Simulation summary

| Formula | Case | Method | Remark | Areal density of contacts from the film's N to the electrode's Mo [per nm²] | Shortest length of contacts from the film's N to the electrode's Mo [Å] | Mean length of contacts from the film's N to the electrode's Mo [Å] | Areal density of contacts from the film's Al to the electrode's Mo [per nm²] | Shortest length of contacts from the film's Al to the electrode's Mo [Å] | Mean length of contacts from the film's Al to the electrode's Mo [Å] |
|---|---|---|---|---|---|---|---|---|---|
| Mo(110)/wz-Al$_{0.67}$Sc$_{0.33}$N(0001)/Mo(110) heterostructure under short-circuit conditions | 8 cation planes thick, ordered alloy with zigzag chains of the rarer cation, bcc Mo strained to fit the film, abrupt single-domain model, with Ta in place of the metal of the electrode's first plane at its top interface, polarized toward the top interface, at the interface that the polarization points away from | r²SCAN+rVV10 | not checked against measurements | 19.3 | 2.07 | 2.32 | 13.3 | 2.66 | 2.92 |